diamond (C), Mg on a lattice site, net spin 2 μB at charge 0 and 1 μB at charge -1
functional: DFT-r2SCAN
ΔQ (0/-1): 0.32 amu^½ Å
largest atom displacement on changing charge state, 0/-1: 0.04 angstrom

ordered Hf0.5Zr0.5O2 (Pc), H–W complex (H_i–W_Hf), net spin 2 μB at charge +1 and 1 μB at charge 0, in a metastable form at charge +1
functional: HISS
ΔQ (+1/0): 3.98 amu^½ Å
largest atom displacement on changing charge state, +1/0: 1.10 angstrom

m-HfO2, Li–Ti complex (Li_i–Ti_Hf), net spin 1 μB at charge 0 and 2 μB at charge -1
functional: DFT-HSE06
ΔQ (0/-1): 1.58 amu^½ Å
largest atom displacement on changing charge state, 0/-1: 0.18 angstrom

monoclinic ZrO2 (P2_1/c), Pt replacing Zr, net spin 1 μB at charge -3 and 0 μB at charge -4, in a metastable form at charge -4
functional: HISS
remark: one charge is never the lowest (negative U); it has rearranged away from the named sites
ΔQ (-3/-4): 5.48 amu^½ Å
largest atom displacement on changing charge state, -3/-4: 0.33 angstrom

InGaZnO4 (P2/m), W–Ga complex (W_In–Ga_Zn), with its cations ordered, on the In site with 6 O neighbours at a mean 2.19 Å, net spin 1 μB at charge +3 and 2 μB at charge +2
functional: HISS
remark: the pair isn't bound at some charges
ΔQ (+3/+2): 2.05 amu^½ Å
largest atom displacement on changing charge state, +3/+2: 0.16 angstrom

rock-salt MgO, C replacing O, net spin 1 μB at charge +3 and 2 μB at charge +2, in a metastable form at charge +3
functional: DFT-HSE06
remark: it has rearranged away from the named sites; one charge is never the lowest (negative U)
ΔQ (+3/+2): 5.60 amu^½ Å
largest atom displacement on changing charge state, +3/+2: 1.05 angstrom

rhombohedral LaAlO3 (R-3c), Fe on Al's site, net spin 4 μB at charge +1 and 5 μB at charge 0
functional: DFT-HSE06
ΔQ (+1/0): 2.26 amu^½ Å
largest atom displacement on changing charge state, +1/0: 0.13 angstrom

interstitial H near the interface of SiO2 on Si0.5Ge0.5(001) strained to Si, 0.6 Å into the amorphous SiO2 from interface 1, bonded to 1 Si at charge +1, bonded to 1 Si at charge -1
functional: DFT-HSE06
remark: one site in one model; includes a wider rearrangement of the stack; its rebonding leaves an atom further out short of a bond; this method missed its lab check
ΔQ (0/-1): 7.1 amu^½ Å

4H-SiC, Si-site vacancy adjacent to vanadium replacing Si, on the hexagonal site of Si and the quasi-cubic site of Si, net spin 2 μB at charge -1 and 1 μB at charge -2
functional: DFT-r2SCAN
remark: the spin is unsure
ΔQ (-1/-2): 1.17 amu^½ Å
largest atom displacement on changing charge state, -1/-2: 0.11 angstrom

hexagonal GaN, Sn–Fe complex (Sn_Ga–Fe_Ga), net spin 5 μB at charge +1 and 4 μB at charge 0, in a metastable form at charge 0
functional: DFT-HSE06
ΔQ (+1/0): 0.93 amu^½ Å
largest atom displacement on changing charge state, +1/0: 0.09 angstrom

beta-Si3N4, vacancy–Hf complex (V_N–Hf_Si), on the N site with 3 Si neighbours at a mean 1.74 Å, net spin 1 μB at charge -2 and 0 μB at charge -3
functional: DFT-HSE06
ΔQ (-2/-3): 2.10 amu^½ Å
largest atom displacement on changing charge state, -2/-3: 0.32 angstrom

HfSiO4 (I41/amd), Bi on Hf's site, net spin 1 μB at charge 0 and 0 μB at charge -1
functional: DD-r2SCAN
ΔQ (0/-1): 1.52 amu^½ Å
largest atom displacement on changing charge state, 0/-1: 0.08 angstrom

wurtzite ZnO (P63mc), Cu on Zn's site next to a vacancy of O, net spin 0 μB at charge +1 and 1 μB at charge 0
functional: DD-r2SCAN
remark: one charge is never the lowest (negative U)
ΔQ (+1/0): 11.09 amu^½ Å
largest atom displacement on changing charge state, +1/0: 0.75 angstrom

bixbyite In2O3, vacancy–Ga complex (V_In–Ga_In), on the In site with 6 O neighbours at a mean 2.18 Å and the In site with 6 O neighbours at a mean 2.19 Å, net spin 1 μB at charge -2 and 0 μB at charge -3, in a metastable form at charge -2
functional: DD-r2SCAN
remark: one charge is never the lowest (negative U)
ΔQ (-2/-3): 3.02 amu^½ Å
largest atom displacement on changing charge state, -2/-3: 0.17 angstrom

wurtzite AlN (P63mc), P on N's site, net spin 1 μB at charge +3 and 0 μB at charge +2
functional: DFT-HSE06
remark: the same atoms are lower as another defect
ΔQ (+3/+2): 1.36 amu^½ Å
largest atom displacement on changing charge state, +3/+2: 0.14 angstrom

near-interface O interstitial at HfO2 on GaN(0001), 3.3 Å into the GaN from interface 1, the Ga face, (0001), of GaN against HfO2, bonded to 4 Ga at charge +2, bonded to 2 Ga + 1 N at charge 0
functional: DFT-HSE06
remark: one site in one model; includes a wider rearrangement of the stack; the defect moves or rebonds away from this site; this method missed its lab check; includes rebonding
ΔQ (+1/0): 11.9 amu^½ Å